Computed values

Task: estimate the GW (G₀W₀@PBE) result for carborundum (SiC) (space group P3m1) (biaxially strained by +1.5% in the (0001) plane).
Answer: computed lowest direct bandgap 3.232 eV
Measurements on unstrained SiC (3C, F-43m) find a smallest direct gap of 6.0 eV (298 K).